monoclinic Mn$_6$AuAs$_7$O$_{24}$ (space group P2$_1$/m) was studied in r2SCAN+U, where its net spin moment equals 0.0 Bohr magnetons per atom.
Within r2SCAN, Ti2VPt5 (space group Ibam) is found to have a net spin moment of 0.0 Bohr magnetons per atom.
Within r2SCAN, SrSc2Pt3 (space group P4/mmm) is found to have a net spin moment of 0.0 Bohr magnetons per atom.
monoclinic Sc$_8$ReAu$_2$ (space group C2/m) was studied in r2SCAN, where its net spin moment equals 0.0 Bohr magnetons per atom.
Sr7PbNb16O32 (space group Cm) was studied in r2SCANh, where its net spin moment equals 0.0 Bohr magnetons per atom.
HfTa4Mo5 (space group R-3m) was studied in r2SCAN, where its net spin moment equals 0.0 Bohr magnetons per atom.
Within r2SCAN+U, cubic Mg$_6$FeO$_8$ (space group Fm$\bar{3}$m) is found to have a net spin moment of 0.0 Bohr magnetons per atom.
rhombohedral GdBN$_2$ (space group R$\bar{3}$c) was studied in r2SCAN+rVV10 (remark: the magnetic order is undecided), where its net spin moment equals 0.6 Bohr magnetons per atom.
Within HSE06, GeSi3O8 (space group P3221) is found to have a net spin moment of 0.0 Bohr magnetons per atom.
SrInN (space group P4/nmm) was studied in r2SCAN, where its net spin moment equals 0.0 Bohr magnetons per atom.
Within r2SCAN, orthorhombic SrMnSi$_2$ (space group Cmcm) is found to have a net spin moment of 0.0 Bohr magnetons per atom.
orthorhombic Al$_2$GeTe (space group Pna2$_1$) was studied in HSE06, where its net spin moment equals 0.0 Bohr magnetons per atom.